Simulation summary

sodium indium thorium chloride (NaInThCl6) in P-31c, no. 163 by r2SCAN with spin–orbit coupling -> spin-orbit-induced spin splitting in the valence band 0.00 meV, spin-splitting parameter α of the valence band 0.00 eV Å, conduction-band spin splitting Δc 0.00 meV, conduction-band spin-splitting coefficient α 0.00 eV Å